Simulation summary

Au4Si [I-42m]
functional: r2SCAN meta-GGA
a: 5.705 angstrom
c-axis lattice parameter: 5.537 angstrom
crystal density: 15.04 g/cm³
mean NN distance: 2.493 angstrom
min. Si–1NN distance: 2.493 angstrom
largest Si–ligand distance in the first coordination shell: 2.549 angstrom

AlNbO4 [F-43m]
functional: r2SCAN meta-GGA
average electron effective mass: 2.38 m_0

Mo2VC2 [R-3m]
functional: r²SCAN+D3(BJ)
density of states N(E) averaged over approximately EF ± 0.2 eV: 0.520 states/eV per atom

Sr2Se3S3 [P1]
functional: Hartree-Fock
remark: doubtful: it includes the strain energy of another functional's geometry
SrSe3–SrS3 mixing energy (Pc endmembers as reference): 8.030 meV/atom